At the r2SCAN level, CaCo2Ge2 (space group I4/mmm) shows a cobalt 3d occupation number per atom of 8.0, a centre of gravity of the occupied Co 3d states with respect to the Fermi energy of -1.87 eV, a germanium 4s occupation number per atom of 1.5, a centre of gravity of the occupied Ge 4s states with respect to the Fermi energy of -9.20 eV, a germanium 4p occupation number per atom of 3.3 and a centre of gravity of the occupied Ge 4p states with respect to the Fermi energy of -3.40 eV.

According to r2SCAN+U, CuNiGaF6 (space group P-31c) has an elastic modulus c11 of 137 GPa, an elastic modulus c12 of 84.9 GPa, an elastic modulus c13 of 49.6 GPa, an elastic modulus c33 of 67.4 GPa, an elastic modulus c44 of 3.9 GPa and an elastic modulus c15 of -2.6 GPa.

According to r2SCAN+rVV10, Rb4Tl3AgBr8 (space group R-3m) has an avg. Bader charge (Rb) of 0.83 e, an avg. Bader charge (Tl) of 0.66 e, an avg. Bader charge (Ag) of 0.56 e and an avg. Bader charge (Br) of -0.73 e.

At the r2SCAN shifted to the HSE06 gap level, In4CdMgS8 (space group R3m) shows a calculated absorption onset relative to the band gap of 0.27 eV, a direct absorption onset at α = 10 μm⁻¹ of 3.26 eV, an optical absorption coefficient for vertical transitions at a wavelength of 589 nm of 1.6 per μm and a photovoltaic efficiency limit of a 0.5 μm film from direct optical transitions of 19.2 %.

At the r2SCAN level, SrLaIn (space group P63/mmc) shows a maximum ρλ over the transport axes of 254 ×10⁻¹⁶ Ω m².

At the r2SCAN level, CaBaGe (space group Pnma) shows an electron density-of-states effective mass of 0.38 mₑ, a NC (300 K) of 5.8e+18 cm^-3, a CB1–CB2 separation of 0.42 eV, an effective mass of holes of 0.97 mₑ, a hole DOS effective mass of 1.5 mₑ and an effective density of states in the valence band at 300 K of 4.5e+19 cm^-3.

At the r2SCAN level, Pd5Y2Ge2 (space group P4/mmm) shows a bare Drude plasma energy of 3.43 eV, a smallest principal value of unscreened ħω_p of 3.21 eV, a lowest volume plasmon energy Ep of 12.87 eV, a plasmonic quality factor −ε1/ε2 at 633 nm of 0.42, a solar absorptivity of the opaque material of 41 % and a visible light transmission (VLT) through a 10 nm film of 27 %.

At the r2SCAN+rVV10 level, VMnTe4 (space group P2/m) shows an atomic volume of 26.7 A^3/atom.

According to r2SCAN+U+rVV10, KCuPuBr6 (space group C2/c) has an E_form of -1.41 eV/atom.

At the r2SCAN level, ZnCu6NiSr2 (space group C2/m) shows a maximum ρλ over the transport axes of 26.3 ×10⁻¹⁶ Ω m².

At the r2SCAN level, BaSi2O5 (space group Pnma) shows an electron effective mass of 0.50 mₑ.

At the r2SCAN level, AlAg3Sr2 (space group Cm) shows a R at λ = 450 nm of 59 %, a R at λ = 550 nm of 66 %, a R at λ = 633 nm of 63 % and a R at λ = 650 nm of 63 %.

At the r2SCAN level, Sc6GeS5 (space group C2/m) shows a scandium 3d occupation number per atom of 1.9, a centre of gravity of the occupied Sc 3d states with respect to the Fermi energy of -3.50 eV, a germanium 4s occupation number per atom of 1.4, a centre of gravity of the occupied Ge 4s states with respect to the Fermi energy of -9.16 eV, a germanium 4p occupation number per atom of 3.4 and a centre of gravity of the occupied Ge 4p states with respect to the Fermi energy of -2.45 eV.

According to HSE06, Cs4Pu3O10 (space group Amm2) has a calculated minimum direct energy gap of 1.84 eV.

According to r2SCAN shifted to the HSE06 gap, Sn2ZnF6 (space group P21/c) has a b-axis refractive index at 589 nm of 1.66, a refractive index n for 589 nm light polarised at 5° to the c axis of 1.67 and a refractive index (589 nm, nearly ⊥ bc plane) of 1.68.

At the r2SCAN level, MgBiAtO6 (space group P312) shows a valence-band separation Ev1 − Ev2 of 1.08 eV.

According to r2SCAN+rVV10, Pb2MgSnCl8 (space group P2/m) has an average atomic basin volume of lead from Bader analysis of 24.0 Å³, an average atomic basin volume of magnesium from Bader analysis of 5.7 Å³, an average atomic basin volume of tin from Bader analysis of 23.0 Å³ and an average atomic basin volume of chlorine from Bader analysis of 32.6 Å³.

At the r2SCAN+rVV10 level, Sc2USr3As6 (space group C2/m) shows an E_form of -1.35 eV/atom.

According to r2SCAN, HfSc5C4 (space group C2/m) has a magnetisation μ0M of 0.081 T and a spin polarization at the Fermi level of -33 %.

At the r2SCAN+rVV10 level, NH4Ga(NH3)F4 (space group C2/m) shows a m*h,b of 1.6 mₑ and an effective mass of holes at 2° to the a-axis of 7.9 mₑ.

According to r2SCAN, Sc7FeCl12 (space group R-3) has an iron 3d occupation number per atom of 7.0, a barycentre of the filled part of the Fe 3d band referenced to the valence band edge Ev of -1.63 eV, a scandium 3d occupation number per atom of 1.7, a barycentre of the filled part of the Sc 3d band referenced to the valence band edge Ev of -2.84 eV, a chlorine 3p occupation number per atom of 5.5 and a barycentre of the filled part of the Cl 3p band referenced to the valence band edge Ev of -5.74 eV.

According to r2SCAN, NdBaNaSi3O9 (space group P212121) has a valence-band separation Ev1 − Ev2 of 0.00 eV.

According to r2SCAN, IrPdF6 (space group P-31c) has a me* along c of 9.0 mₑ.

According to r2SCAN, Co4Y5 (space group C2/m) has a net spin moment of 0.00 μB per atom.

According to r2SCAN, Mg3BaGe2 (space group C2/m) has an ωp of 2.37 eV, an rms Fermi velocity ⟨v_F²⟩^(1/2) of 4.09 ×10⁵ m/s, a ρλ of 38.8 ×10⁻¹⁶ Ω m², a ħω_p,min of 1.34 eV, a maximum plasma frequency of 2.75 eV and a product of bulk resistivity and mean free path (ρ0λ) along the optimal axis of 29.5 ×10⁻¹⁶ Ω m².

According to r2SCAN, Al3Cr4Ti2C3 (space group C2/c) has a B0 of 157 GPa.

At the r2SCAN level, Mn3Fe3Ga2 (space group Pmmm) shows a shear modulus G of 63.5 GPa, an elastic modulus of 162 GPa, a Poisson's coefficient ν of 0.28, a density ρ of 7.50 g/cm3, a bulk modulus of 122 GPa and a Ranganathan–Ostoja-Starzewski anisotropy index of 3.8.

At the r2SCAN+U level, Mn4LaSr3O12 (space group P-42m) shows a slope of ln(magnetic moment) vs. ln(volume) of 0.58 and a bulk modulus of 178 GPa.

According to r2SCAN, Na2BrO6Cl (space group P21) has an electron density-of-states effective mass of 9.4 mₑ, a NC (300 K) of 7.3e+20 cm^-3, a CB1–CB2 separation of 0.00 eV, an effective mass of holes of 9.7 mₑ, a hole DOS effective mass of 17 mₑ and an effective density of states in the valence band at 300 K of 1.8e+21 cm^-3.

According to r2SCAN, In2Pt8Mg (space group Immm) has an interband contribution to ε2 at 0.5 eV of 83, an interband contribution to ε2 at 0.75 eV of 55, an interband contribution to ε2 at 1 eV of 46, an interband contribution to ε2 at 1.25 eV of 39, an interband contribution to ε2 at 1.5 eV of 30 and an interband contribution to ε2 at 2 eV of 22.

According to r2SCAN, RhAsSe (space group P213) has an electron density-of-states effective mass of 2.3 mₑ, a NC (300 K) of 8.8e+19 cm^-3, a CB1–CB2 separation of 0.00 eV, an effective mass of holes of 0.41 mₑ, a hole DOS effective mass of 2.2 mₑ and an effective density of states in the valence band at 300 K of 8.1e+19 cm^-3.

At the r2SCAN level, La4RuPd (space group C2/c) shows a La 5d partial density of states at the Fermi level per eV per La atom of 1.17, a La 4f partial density of states at the Fermi level per eV per La atom of 0.10, a Ru 4d partial density of states at the Fermi level per eV per Ru atom of 0.26 and a Pd 4d partial density of states at the Fermi level per eV per Pd atom of 0.098.